Simulation summary

Q: What does DFT-PBEsol give for the band of the O-H stretch of hydrogen-bonded OH bonded to Si (the lower in wavenumber of 2 such; one mode per cell) at the reacting site before the step O-H* + O-Si(nPr)Cl2* → (O)2Si(nPr)Cl* + HCl (earlier: Si(nPr)Cl3 binds at O-H and loses Cl as HCl) on OH-terminated amorphous SiO2 (4.1 OH nm⁻²) (1.5 nm² cell) (remark: not checked against measurements; one small patch, and a learned potential made the glass; rough, from few k-points)?
A: The in-plane IR intensity per cell (x + y) is 2100 km/mol.

Task: estimate the DFT-PBEsol result for the band of the N-C stretch of CH2 bonded to C and N (mixed with the N-C stretch of CH3 bonded to N; one mode per cell) at the reacting site after the step Si-H* + Hf(NEtMe)4 → Si-NEtMe* + HfH(NEtMe)3 on 2×1-reconstructed (100) face of silicon with one hydrogen atom chemisorbed on every dimer atom (1.2 nm² cell) (remark: not checked against measurements; the product may have lower forms).
Answer: IR band intensity per simulation cell (electric field along the surface normal) 2.2 km/mol

Q: What does DFT-PBEsol give for the band of the torsion of CH3 bonded to C (mixed with the rock of CH3 bonded to C; skeletal bend at Ru bonded to six C and N; one mode per cell) at the reacting site after the step Ru(dmbd)(CO)3 → Ru(dmbd)(CO)2* + CO (dmbd = 2,3-dimethylbutadiene) on β-Si3N4(0001) with 6.0 NH2/nm² and 6.0 NH/nm² (1.5 nm² cell) (remark: not checked against measurements; the product may have lower forms)?
A: The IR band intensity per simulation cell (electric field along the surface normal) is 0.2 km/mol.